{"compound": "shorted thin-film capacitor of wurtzite-structured AlN(0001) with Ti-terminated TiN(111) as top and bottom electrodes", "system": "8-cation-layer monodomain film, abrupt interfaces, NaCl-type TiN strained to match", "method": "PBEsol with a finer k-mesh on r²SCAN+rVV10 geometries", "remark": "the same calculation in HSE06 missed its lab check; sensitive to spin", "n-type SBH (polarization away from the interface) [eV]": 1.81, "electron injection barrier at the electrode to which the polarization points [eV]": 2.10, "hole Schottky barrier height with polarization pointing away from the interface [eV]": 2.42, "Schottky barrier for holes Φ_Bp (P toward the contact) [eV]": 2.14}
{"compound": "adsorbate-free W (110) facet", "system": "surface W atom (bonded to 10 W, and to C of the adsorbate; 0.1 Å above the adsorbate-free surface's top heavy atom; one of 2 alike) beside intact adsorbed 3-hexyne, at a coverage of 0.88/nm²", "method": "r²SCAN on r²SCAN+rVV10 geometries", "initial-state Bader charge of W (no core hole) [e]": 0.31, "net Bader charge of the core-ionized tungsten atom, core-hole charge included [e]": -0.27}
{"compound": "the aqueous oxidation of the Si-H bond of SiH2(SiH3)-H (a cluster model of silicon) by H2O2", "system": "3 further explicit waters, etchant at 1 mol/L, one-step oxidation", "method": "r²SCAN-D4/SMD//B3LYP-D4", "remark": "this method missed its lab check; the change with temperature is unreliable", "lg(k/s⁻¹) per bond from Eyring theory at 80 °C and c(etchant) = 1 mol/L": -3.8}
{"compound": "free-standing (101) slab of polar orthorhombic (Pca21) HfO₂ with 8 cation layers", "system": "polarization along c, HF adsorbed on both sides, 3 per side per 36 Å² surface cell", "method": "r²SCAN+rVV10", "remark": "the same calculation in HSE06 missed its lab check; it may have no barrier to the lower form; sensitive to the arrangement of H; only metastable; the k-mesh can miss a band edge", "ionisation potential from the bulk valence band maximum at the positively polarised face [eV]": 6.54, "depth of the bulk valence band maximum below the vacuum level of the negative polar face [eV]": 8.61}
{"compound": "Si", "system": "substitutional chromium atom, charge 0, spin 1, about Td symmetry, nucleus: Si with 4 Si at 2.35 to 2.36 Å, 5.95 Å from the atom with the most spin, mean of 12 alike", "method": "HSE", "remark": "may be spin-contaminated", "N↑ − N↓ in the atom's Voronoi cell [electrons]": -0.017, "local s-channel spin population (PAW-sphere projection) [electrons]": -0.001, "p contribution to the site's PAW-sphere spin magnetisation [electrons]": -0.007, "d-orbital spin population in the atom's PAW sphere [electrons]": -0.001}
{"compound": "amorphous InGaZnO₄ with a low mass density of 5.24 g cm⁻³", "system": "O atom (bonded to 3 In and 1 Zn at 2.02 to 2.22 Å), undefected host, quenched structure no. 2", "method": "LAK on r²SCAN geometries", "remark": "such values missed their lab check; a learned potential made the glass", "¹⁷O NMR quadrupolar coupling parameter C_Q [MHz]": 1.80}
{"compound": "CHCHCHCHCC adsorbed on the Mo/N-terminated (001) surface of β-Mo₂N", "method": "rev-vdW-DF2", "remark": "this method missed its lab check", "formation energy relative to CH₄(g) and H₂(g) [eV]": 5.51}
{"compound": "SiBr₃* → SiBr₂* + Br* on the Si-terminated tetragonal MoSi₂(112) surface", "method": "rev-vdW-DF2", "remark": "this method missed its lab check; the saddle has no imaginary mode on a rigid slab; the saddle is mainly another motion than the bond's breaking", "forward activation barrier from the adsorbed reactant [eV]": 0.09}